compound	space group	functional	result
BiK₂Rb₄Sb	P-6m2, no. 187	r2SCAN+rVV10	mean Rb Bader volume 36.1 Å³; mean K Bader volume 28.2 Å³; mean Bi Bader volume 84.0 Å³; mean Sb Bader volume 81.3 Å³
ScY₃La₄S₈	R-3m, no. 166	r2SCAN	mean La Bader volume 22.9 Å³; mean Y Bader volume 15.0 Å³; mean Sc Bader volume 11.5 Å³; mean S Bader volume 27.0 Å³
C₇H₁₄Cl₂O₃	Pmn2₁, no. 31	r2SCAN+rVV10	mean C Bader volume 7.9 Å³; mean H Bader volume 6.4 Å³; mean O Bader volume 13.5 Å³; mean Cl Bader volume 31.0 Å³
RhTi₃	Immm, no. 71	r2SCAN	mean Ti Bader volume 12.9 Å³; mean Rh Bader volume 23.8 Å³
ZnCu₄La₅	P4/mmm, no. 123	r2SCAN	mean La Bader volume 24.4 Å³; mean Cu Bader volume 24.6 Å³; mean Zn Bader volume 26.4 Å³
Na2LiPaS4	P2/m	r2SCAN	mean Na Bader volume 9.3 Å³; mean Li Bader volume 3.9 Å³; mean Pa Bader volume 18.7 Å³; mean S Bader volume 33.2 Å³
KCuZrTe3	P21/m	r2SCAN+rVV10	mean K Bader volume 21.9 Å³; mean Cu Bader volume 15.5 Å³; mean Zr Bader volume 14.9 Å³; mean Te Bader volume 41.9 Å³
Zn₃Pd₂Ca	P6/mmm, no. 191	r2SCAN	mean Ca Bader volume 14.0 Å³; mean Pd Bader volume 20.5 Å³; mean Zn Bader volume 16.2 Å³
Zn₂Rh₉Fe	P4/mmm, no. 123	r2SCAN	mean Fe Bader volume 9.8 Å³; mean Rh Bader volume 14.8 Å³; mean Zn Bader volume 10.2 Å³
ZnAgBa₂N	P2₁/m, no. 11	r2SCAN+rVV10	mean Ba Bader volume 29.5 Å³; mean Ag Bader volume 36.5 Å³; mean Zn Bader volume 20.6 Å³; mean N Bader volume 18.8 Å³
SnCrCdS₄	Imma, no. 74	r2SCAN	mean Cd Bader volume 21.1 Å³; mean Cr Bader volume 10.1 Å³; mean Sn Bader volume 17.1 Å³; mean S Bader volume 25.7 Å³
NaSr2SbBr8	P2/m	r2SCAN+rVV10	mean Na Bader volume 10.0 Å³; mean Sr Bader volume 19.6 Å³; mean Sb Bader volume 20.6 Å³; mean Br Bader volume 42.2 Å³
C₁₀H₁₄N₃O₈P	P-1, no. 2	r2SCAN+rVV10	mean C Bader volume 9.9 Å³; mean H Bader volume 5.5 Å³; mean P Bader volume 6.5 Å³; mean O Bader volume 16.0 Å³; mean N Bader volume 7.1 Å³
Pd₄Ca₂As₃	I-4m2, no. 119	r2SCAN	mean Ca Bader volume 13.9 Å³; mean Pd Bader volume 21.8 Å³; mean As Bader volume 20.8 Å³
La5Ge2Se2	Cmce	r2SCAN+rVV10	mean La Bader volume 24.9 Å³; mean Ge Bader volume 30.3 Å³; mean Se Bader volume 33.0 Å³
YPb₂SbO₆	C2/m, no. 12	r2SCAN	mean Pb Bader volume 20.8 Å³; mean Y Bader volume 11.9 Å³; mean Sb Bader volume 8.8 Å³; mean O Bader volume 13.5 Å³